Calculated properties

Re3N (space group P-6m2) by RPBE (remark: not checked against measurements) -> a-axis ρ₀λ figure of merit in the constant-mean-free-path approximation 10.6 ×10⁻¹⁶ Ω m², ρ₀λ product along c (constant mean free path approximation) 6.27 ×10⁻¹⁶ Ω m², orientation-averaged ρ₀λ figure of merit in the constant-mean-free-path approximation 8.62 ×10⁻¹⁶ Ω m²
YNi2 (space group Fd-3m), r2SCAN structure by GGA-PBEsol -> ρλ at constant λ 22.2 ×10⁻¹⁶ Ω m²